DFT results

We ran transition-state theory with Eckart tunneling on ωB97M-V//ωB97X-D3(BJ) on the gas-phase protolysis Ir(EtCp)(cod) + HCOOH → Ir(HCOO)(cod) + EtCpH (EtCpH: 1-ethylcyclopentadiene, cod: 1,5-cyclooctadiene) (remark: this method missed its lab check on rates) and found that its log10 of the per-collision reaction probability at 100 °C in the high-pressure limit is -21.4, its log10 of the per-collision reaction probability at 200 °C in the high-pressure limit is -18.2, its log10 of the per-collision reaction probability at 300 °C in the high-pressure limit is -16.1 and its log10 of the per-collision reaction probability at 400 °C in the high-pressure limit is -14.5.